1. tetragonal (P42/nmc) ZrO2 with La on 6.25% of the cation sites and Ta on 6.25% of the cation sites, stress-free, one quasi-random Zr28La2Ta2O64 cell: r2SCAN+rVV10 mean Born effective charge of La 4.28 e, mean Born effective charge of Zr 5.45 e, mean Born effective charge of Ta 6.12 e, mean Born effective charge of O -2.71 e
2. tetragonal (P42/nmc) ZrO2 co-doped with 12.5 at.% La and 12.5 at.% Nb (cation basis), stress-free, one quasi-random Zr24La4Nb4O64 cell: r2SCAN+rVV10 (remark: the tetragonal cell is distorted, and is tetragonal only on average) mean Born effective charge of La 4.31 e, mean Born effective charge of Zr 5.47 e, mean Born effective charge of Nb 5.98 e, mean Born effective charge of O -2.70 e
3. polar orthorhombic (Pca21) ZrO2 with La on 12.5% of the cation sites and compensating vacancies on 3.12% of the O sites, (001) film at 0% biaxial strain, one quasi-random Zr28La4O62 cell: r2SCAN+rVV10 (remark: the polar phase is strongly distorted) mean Born effective charge of La 4.25 e, mean Born effective charge of Zr 5.34 e, mean Born effective charge of O -2.69 e
4. tetragonal P42/nmc phase of ZrO2 with La (12.5% of cation sites) and Ti (6.25% of cation sites), charge-balanced by vacancies on 3.12% of the O sublattice, stress-free, one quasi-random Zr26La4Ti2O62 cell: r2SCAN+rVV10 (remark: the tetragonal cell is distorted, and is tetragonal only on average) mean Born effective charge of La 4.23 e, mean Born effective charge of Zr 5.41 e, mean Born effective charge of Ti 4.95 e, mean Born effective charge of O -2.70 e
5. polar orthorhombic (Pca21) Hf0.5Zr0.5O2 with La on 3.12% of the cation sites, Al on 3.12% of the cation sites and compensating vacancies on 1.56% of the O sites, stress-free, one quasi-random Hf15Zr15LaAlO63 cell: r2SCAN+rVV10 mean Born effective charge of La 4.24 e, mean Born effective charge of Hf 5.21 e, mean Born effective charge of Zr 5.31 e, mean Born effective charge of Al 3.38 e, mean Born effective charge of O -2.63 e
6. polar orthorhombic (Pca21) Hf0.5Zr0.5O2 with La on 6.25% of the cation sites and compensating vacancies on 1.56% of the O sites, (001) film at -1% biaxial strain, one quasi-random Hf15Zr15La2O63 cell: r2SCAN+rVV10 mean Born effective charge of La 4.32 e, mean Born effective charge of Hf 5.23 e, mean Born effective charge of Zr 5.30 e, mean Born effective charge of O -2.64 e
7. La-doped m-ZrO2 (P21/c), 6.25 cat% La, with 1.56% compensating O vacancies, clamped to the polar phase's (111) plane at 0% biaxial strain, in its own lowest orientation, one quasi-random Zr30La2O63 cell: r2SCAN+rVV10 (remark: the monoclinic phase is strongly distorted) mean Born effective charge of La 4.36 e, mean Born effective charge of Zr 5.30 e, mean Born effective charge of O -2.66 e